Computed values

We ran HISS on a nitrogen dangling bond with three Ga neighbours plus an added F atom, near the interface of SiO2 grown on the polar faces of Al0.25Ga0.75N (1.1 Å into the Al0.25Ga0.75N from interface 2, the N face, (000-1), of Al0.25Ga0.75N against SiO2) (remark: one site in one model; shallow levels aren't counted; a lower structure may be missing; the passivant also bonds to other atoms; the passivant doesn't stay bonded at the defect; the defect moves or rebonds away from this site; a nearby site is lower; a lower state of another sort isn't counted) and found that its equilibrium trap charge state with the Fermi level at Ev of Al0.25Ga0.75N is 1 e and its favored charge state under n-type-limit conditions, EF = EC of Al0.25Ga0.75N is -2 e.
When H transfer from adsorbed CH3CHCH3 to the Ni/Si-terminated NiSi(010) surface (unit cell with b < a < c) to give CH3CCH3* and H* is calculated with RPBE//rev-vdW-DF2 (remark: not checked against measurements), the ΔE of reaction with adsorbates at infinite separation is 0.17 eV.